1. HgZn₂Te₃ [#6], Teᵢ⁰ center, 24 atoms per supercell, pure elements as reference: DFT-PBEsol ΔE_f 2.17 eV
2. InGa₅AlSb₇ [#8], Sb_Ga⁰ center (site 4 of 5), 28 atoms per supercell, pure elements as reference: DFT-PBEsol ΔE_f 1.68 eV
3. SrMg₂Ag₂Sn₂ [#166], (10-10) surface, slab thickness = 4.1 Å: hybrid DFT (HSE06) (remark: doubtful: it includes the strain energy of another functional's geometry) surface energy 0.80 J/m^2
4. BeAg₂SnTe₄ [#121], (100) surface, slab thickness = 9.1 Å: SOGGA E_vac − E_CBM 4.31 eV
5. NiAs-type aluminum phosphide, (10-10) surface, slab thickness = 12.4 Å: HSE12 density of electronic states g(E) within roughly 0.2 eV on either side of the Fermi level 0.061 states/eV per atom
6. MgAu₂Bi [#123]: BEEF-vdW density of electronic states g(E) within roughly 0.2 eV on either side of the Fermi level 0.322 states/eV per atom, mean Fermi velocity ⟨v_F⟩ 9.063 10⁵ m/s
7. YbCoIn₅ [#123], Pb_In center (12-fold site), 1 out of 20: DFT-PBEsol (remark: doubtful: the average over energy may be far from the value at the Fermi level itself, and can even change the other way) density of electronic states g(E) within roughly 0.4 eV on either side of the Fermi level 1.303 states/eV per atom
8. WMo₄S₄Se₆ [#8], atomically thin sheet, 2L: DFT (r2SCAN) (remark: doubtful) E_vac − E_CBM 4.38 eV